monolayer SiSe in the SnS structure (coherent polarization reversal at fixed lattice) was studied in DFT-r2SCAN (remark: not checked against measurements; the gap closes away from the polar form, so it's sensitive to the k-mesh), where its energy barrier ΔE for ferroelectric switching equals 794.72 meV per 4-atom cell.